Calculated properties

Q: What does DFT (PBE) give for CrPt3Zn2 [P4/mmm]?
A: The site magnetic moment (max.) is 2.53 μ_B, the volume magnetization μ0M is 0.00 T, the Fermi-level spin polarization magnitude is 0.0 % and the ferromagnetic stabilization energy relative to the lowest competing magnetic order is -373 meV per magnetic atom.

Task: estimate the r2SCAN meta-GGA result for Fe2TaSi [Fm-3m, cubic].
Answer: theoretical band gap 0.0 eV